Formula, Space group, Case, Functional, Remark, Result
the reaction HCO* → CO* + H* on Rh(100), -, -, rev-vdW-DF2, not checked against measurements, "surface reaction energy ΔE, each adsorbate in its own cell -0.65 eV"
"AlCl3 adsorbed on (110)-oriented, Al/Co-terminated CoAl after predeposition of 14.3 Al atoms per nm²", -, A = 0.91 nm², rev-vdW-DF2, -, nearest-neighbor distance from adsorbate Al to surface Al 2.73 Å; minimum adsorbate–surface Cl–Al distance 2.39 Å; maximum Al–Cl bond distance in the adsorbate 2.34 Å
freestanding anatase (I41/amd) TiO2 (101) slab with 6 cation layers, -, "2×1, bare, 1 Hf for Ti per cell (39 Å²), dopants in the topmost cation layer", PBEsol on r2SCAN+rVV10 geometries, not checked against measurements, solution energy (taking up monoclinic HfO2 and giving off rutile TiO2) 0.462 eV per Hf; E_vac offset change vs. undoped film (dopant-side face − far face) 0.15 eV
amorphous InGaZnO_x (In/Ga/Zn molar ratio 2/1/3), -, "O atom (bonded to 1 In and 3 Zn; 2.53 Å from the defect) at an O vacancy (charge 0; the missing O was bonded to 2 In and 2 Zn; nearest metals Zn at 1.4 Å, In at 1.8 Å, Zn at 1.9 Å, In at 2.5 Å and In at 3.5 Å)", r²SCAN, not checked against measurements; a learned potential made the glass; with the core hole its sign may differ, "initial-state contribution to the O 1s binding energy shift from the average over O atoms in the defect-free film 0.29 eV; O 1s BE shift (initial state only, same atom, defective minus pristine) -0.21 eV"
interstitial Cr in a-SiCN:H with 39 at.% H, -, "total cell charge +1, mean over cells of the lowest-energy site", r²SCAN, the glass is a bond-switching model, net Bader charge of Cr 0.86 e; spin moment of the whole cell (N↑ − N↓) 5 μ_B
"2×1-reconstructed diamond(001) surface, otherwise fully H-terminated", -, "reaction NH3(g) → NH2* + H* (dissociative adsorption) at the two atoms of one dimer (bare C and bare C), surface supercell of 1.01 nm²", transition-state theory on HSE06-D3(BJ)//r2SCAN+rVV10, r2SCAN+rVV10 missed its lab check on barriers, "log10 r (r in s⁻¹ per free site), from the gas phase at 1 Torr and 700 °C 0.2; log10 r (r in s⁻¹ per free site), from the gas phase at 1 Torr and 900 °C 0.7; log10 r (r in s⁻¹ per free site), from the gas phase at 1 Torr and 1100 °C 1.1"
reaction Ni(dmap)2* → Ni(CH3N(CH3)CH2C(CH3)O)(dmap)* + H* on Ni/Si-terminated NiSi(111) precovered with 2.6 N(CH3)2 per nm², -, "1.54 nm² cell, dmap: 1-dimethylamino-2-propoxide", r2SCAN+rVV10//rev-vdW-DF2, "the same calculation in rev-vdW-DF2 missed its lab check on clean surfaces' barriers; the layer rearranges into a higher form than its reference, and a lower one may exist; a lower path, on which other bonds change too, may exist; any barrier to entering the layer is left out", transition-state energy referenced to the vapour-phase reactant -0.80 eV
bare monoclinic HfO2 (-111) slab, -, "band of the rock of CH3 bonded to Si (the 3rd highest in wavenumber of 3 such; one mode per cell) at the reacting site after the step SiMe3(NMe2) → SiMe3* + NMe2*, simulation cell of 1.3 nm²", PBEsol, such values missed their lab check in r2SCAN+rVV10; the product may have lower forms, harmonic frequency 632 cm-1
amorphous In-Ga-Zn oxide (In:Ga:Zn = 1:2:1), -, "Ga atom (bonded to 4 O at 1.80 to 1.92 Å), defect-free, quenched sample 7", r2SCAN with semicore states, "such values missed their lab check; a learned potential made the glass; the sign means little, as η is near 1", C_Q(⁷¹Ga) -19.9 MHz
pristine RuO2(110), -, "ordered monolayer of the phosphonic acid C6H7O3P (R-PO(OH)2 → RPO3H* + H*, R = phenyl, H* on a surface anion), packing density 5.1 molecules/nm², 2 per supercell", r2SCAN+rVV10 on rev-vdW-DF2 geometries, not checked against measurements; r2SCAN+rVV10's magnetism here may be an artefact, surface work function prior to functionalisation 5.61 eV
bimolecular gas-phase exchange RuOF4 + SiH(CH3)3 → RuH(O)F3 + SiF(CH3)3, -, -, ωB97X-D3(BJ), -, "entropy of activation at 298 K with respect to the free reactants (singlet channel, 1 bar standard state) -169.1 J/(mol K); ZPVE term in the enthalpy barrier for the singlet channel with respect to infinitely separated reactants 3.8 kJ mol⁻¹"
bare Ir(111) slab, -, "C atom (in C5H4; bonded to 2 C, and to 2 Ir of the surface) of the adsorbed product of the step C5H5* → C5H4* + H* (earlier: Cp is adsorbed alone), surface coverage 0.98 nm⁻²", RPBE ΔSCF on r2SCAN+rVV10 geometries, not checked against measurements; the product may have lower forms, "core-level C 1s binding-energy shift (relative to C bonded to H and 2 C in gaseous CpH, C-C 1.35 to 1.46 Å, after adding the adsorbate-free surface's work function) -0.78 eV"
gas-phase dissociative electron attachment e⁻ + MnCp(C2Me2)(CO) → Mn(C2Me2)(CO) + Cp⁻, -, C2Me2: 2-butyne, PBE0-D3(BJ)//ωB97X-D3(BJ), not checked against measurements; a ground state's spin is unsure, thermochemical threshold at 0 K 1.42 eV
β-gallium(III) oxide, "C2/m, monoclinic", "Zn_Ga-Mg_Ga pair, charge -1, spin 1/2, on the Ga site with 4 O at a mean 1.84 Å and the Ga site with 6 O at a mean 2.00 Å, about C1 symmetry, nucleus: Zn with 4 O at 1.89 to 1.99 Å, part of the defect, 1.99 Å from the atom with the most spin", r2SCAN on HSE06 geometries, -, CQ(⁶⁷Zn) 23.3 MHz; net spin within the atom's Voronoi cell 0.014 electrons
amorphous Ga-Zn-O with Ga:Zn = 1:2, -, "O atom (bonded to 4 Zn; 3.34 Å from the defect) at an O vacancy holding one H (charge +1; as H on metal; the missing O was bonded to 4 Zn; nearest metals Zn at 1.7 Å, Zn at 2.0 Å, Zn at 2.2 Å, Zn at 2.7 Å and Zn at 3.2 Å)", HSE06 on r2SCAN geometries, such values missed their lab check; a learned potential made the glass, NQCC C_Q for ¹⁷O -2.77 MHz
BTO, "P4mm, tetragonal", "tetragonal perovskite cell, (011) plane sheared in [100], only that shear stress nonzero", PBEsol, "in r2SCAN the structure is unstable, or nearly so, even before it's strained; the structure may change to another form before the highest stress", true shear stress at a shear strain of 1.92% 1.75 GPa; true shear stress at a shear strain of 2.4% 2.33 GPa; true shear stress at a shear strain of 3.5% 3.48 GPa; true shear stress at a shear strain of 7% 7.04 GPa; true shear stress at a shear strain of 10.5% 10.1 GPa; true shear stress at a shear strain of 14% 12.4 GPa
4H-silicon carbide, -, "Cd_Si defect, 4H, Si(h) site, charge state +1, 3 unpaired electrons, free-carrier scattering neglected, defect concentration 1×10²⁰ cm⁻³", r2SCAN + T-matrix and Boltzmann transport, this method missed its lab check on dopants that give free carriers; leaves out scattering by the defect's spin or reorientation, average defect scattering rate of 2 THz phonons from mass contrast alone 0.82 ns⁻¹; average defect scattering rate of 3 THz phonons from mass contrast alone 6.2 ns⁻¹; average defect scattering rate of 4 THz phonons from mass contrast alone 40 ns⁻¹; average defect scattering rate of 6 THz phonons from mass contrast alone 360 ns⁻¹; average defect scattering rate of 8 THz phonons from mass contrast alone 83 ns⁻¹; average defect scattering rate of 12 THz phonons from mass contrast alone 64 ns⁻¹
clean MgO(100) surface, -, "reaction MgCl2(PEt3)2* + 2 H* (on O) → Mg vacancy holding 2 H + MgCl2(PEt3)2(g) at a top Mg atom (originally bonded to 5 O), cell area 1.41 nm²", r2SCAN+rVV10, not checked against measurements; a state may be metastable; crowded by its periodic images, E_des of the etch product 2.70 eV
the aqueous cleavage of the Si-N bond of Si(NHSiH3)2F-NHSiH3 (a cluster model of silicon nitride) by water (helped by H2SO4), -, "3 further explicit waters, etchant at 1 mol/L, its parts already together, associative path", ωB97M-V/C-PCM//B3LYP-D4, this method missed its lab check, relative free energy ΔG of the adduct intermediate Int6 at 25 °C with the separated reactants taken as zero -1.2 kJ mol⁻¹
Ni substituting for Sc at the coincidence interface of Al3Sc(111) with O-terminated α-quartz SiO2(0001), -, "substituting for Sc 3.1 Å from the interface plane, one solute atom per 0.87 nm², matched at 3:4 surface cells, rotated by 30°, SiO2 strained by 1.7% and 1.7%", r²SCAN, "not checked against measurements; an idealized interface, with no sites tried inside the SiO2; the partner has distorted; a lower structure may exist", E_seg vs. substitutional solute in bulk Al3Sc (E_seg < 0: segregation favored) -0.35 eV
a shorted capacitor of polar (Pca21) ZrO2 (001) between W(110) electrodes, -, "8 cation planes thick, bcc W strained to fit the film, abrupt single-domain model, polarization counted from cubic fluorite, with 1/2 O removed for each outermost cation at its top interface, polarized toward the top interface", r2SCAN+rVV10, not checked against measurements, fraction of the bulk out-of-plane polarization retained at the center of the film 95 %
gallium arsenide, -, "V_As-mediated Te_As diffusion, path: the lowest for long-range travel, charge -2", PBEsol, a rival form or path lies close; the same calculation in r2SCAN missed its lab check, "lowest principal component of the activation elastic dipole tensor, transition state minus the orientation average of the ground state (positive if the crystal expands) -17.6 eV; ΔP2 (ΔP1 ≤ ΔP2 ≤ ΔP3), principal values of the saddle-point elastic dipole minus the orientation-averaged ground-state dipole, positive = expansive 0.2 eV; max. principal value of the migration dipole tensor, transition state minus orientational average of the ground state (> 0 for expansion) 6.1 eV"
β-Si3N4, P63/m, "Ge on Si's site next to P on Si's site, net spin 1 μB at charge 0 and 0 μB at charge -1, in a metastable form at charge 0", HISS + one-dimensional multiphonon theory with HSE06 coupling, "one charge is never the lowest (negative U); it has rearranged away from the named sites; one vibration describes it poorly; from an extrapolated curve; other routes probably dominate; such values missed their lab check badly, and real capture can be far faster", direct MPE hole capture cross section at 300 K (initial charge -1) 3.6e-17 cm²
"free-standing HfO2 slab (parent phase: antipolar orthorhombic Pbca, orientation: (001), cation layers: 6)", -, "10.0 × 5.2 × 5.0 Å indexing cell, bare, 1 Hf replaced by Si per 52 Å² cell, dopants in the top cation layer", PBEsol on r2SCAN+rVV10 geometries, not checked against measurements, "energy of solution of silicon from α-cristobalite, releasing monoclinic HfO2 -0.349 eV per Si; E_vac offset change vs. undoped film (dopant-side face − far face) -1.23 eV"
gas-phase dissociative ionization e⁻ + CoCp(CO)(SMe2) → CoCp(SMe2)⁺ + CO + 2 e⁻, -, -, r2SCAN-D4//ωB97X-D3(BJ), not checked against measurements; a ground state's spin is unsure, thermochemical threshold at 0 K 7.99 eV
amorphous In-Zn-O with In:Zn = 2:1, -, "O atom (bonded to 3 In and 1 Zn; 3.88 Å from the defect) at an O vacancy holding two H (charge +2; as one H on metal and a hydroxyl; the missing O was bonded to 4 In; nearest metals In at 1.9 Å, In at 2.0 Å, In at 2.4 Å, In at 2.6 Å and In at 3.3 Å)", r²SCAN, such values missed their lab check; a learned potential made the glass; includes a lasting rearrangement of the glass, NQCC C_Q for ¹⁷O 3.50 MHz; asymmetry parameter η of the electric field gradient tensor 0.32
bilayer of α-In2Se3-type In2Te3 (fourfold side down) in AbBcA AbBcA stacking, -, "stacking notation starts at the bottom, capitals mark anions", rev-vdW-DF2, "not checked against measurements; rough, as the gap is nearly or fully closed; a layer's own planes slip at some shifts, so it may keep its form only by symmetry", potential step ΔV (upper minus lower vacuum) -1358.5 mV
α-cristobalite SiO2(101) slab with single (Q3) silanols at a coverage of 4.9 nm⁻², -, "Al atom (in C2H6AlO; bonded to O and C, and to 2 O of the surface) of the adsorbed product of the step O-AlMe2* + N2O → O-AlMe(OMe)* + N2 (earlier: AlMe3 monomer binds at O-H and loses Me as CH4), surface coverage 0.61 nm⁻²", r2SCAN on r2SCAN+rVV10 geometries, the product may have lower forms, "Bader charge on Al in the ground state 2.42 e; Bader charge on core-ionised Al, counting the hole's positive charge 2.76 e; extra electrons in the adsorbate's Bader volumes with the core hole relative to the ground state (overestimate of charge transfer) 0.24"
amorphous InGaZnO4 of low density (5.53 g/cm³), -, "O atom (neighbours Ga at 1.85 Å (which has 4 O), Ga at 1.87 Å (4 O), In at 2.21 Å (5 O); 2.94 Å from the defect) at an O vacancy (charge 0; the missing O was bonded to 2 In and 1 Ga; nearest metals Ga at 1.8 Å, In at 1.8 Å, In at 2.7 Å, Ga at 2.9 Å and Zn at 3.3 Å), 1 eV broadening, energy scale calibrated to ZnO's measured peak", LAK with a full core hole on r2SCAN geometries, not checked against measurements; a learned potential made the glass, absolute height of the 1st of 4 peaks in the oxygen K-edge absorption spectrum 1.18 Mb; oxygen K-edge photoabsorption cross section at peak 2 of 4 0.68 Mb; O K-edge XANES peak cross-section (peak 3 of 4) 0.52 Mb; O K-edge absorption cross section at the 4th of 4 peaks 0.45 Mb
outward diffusion of B at the Co/Si-terminated CoSi2(110) surface, -, "1.2 B atoms/nm², from its most stable site 2.15 to 4.3 Å deep to that up to 2.15 Å deep", rev-vdW-DF2, "not checked against measurements; a lower route may have been missed; the saddle leads to a state with a displaced host atom; not the effective barrier, as the route passes a lower minimum that would trap the atom", "saddle-point energy relative to the initial site, ZPE not included 0.83 eV"
Y/W co-doped orthorhombic Pbcn HfO2 with 6.25% Y and 3.12% W on the cation sites, -, "zero external stress, random alloy modelled by one Hf29Y2WO64 SQS", r2SCAN+rVV10, -, Y effective coordination number 5.8; mean bond length around Y 2.220 Å; Hf effective coordination number 5.8; mean bond length around Hf 2.079 Å; W effective coordination number 5.6; mean bond length around W 1.915 Å
dysprosia, "Ia-3, cubic", "Na_Dy defect, substitutional site 8a, coordination number 6 with O ligands, mean bond length at the site 2.28 Å", r²SCAN, -, number of unpaired electrons outside 4f shells in charge state 0 0.0; number of unpaired electrons outside 4f shells in charge state -1 1; number of unpaired electrons outside 4f shells in charge state -2 0.0